Within MACE-MPA-0 (machine-learned potential), orthorhombic Sn₂HfGeO₈ (#65) is found to have an E_f of -2.24 eV per atom.
hexagonal AlCuY (#189) was studied in optB88-vdW (remark: doubtful: it includes the strain energy of another functional's geometry), where its E_f equals -0.52 eV per atom.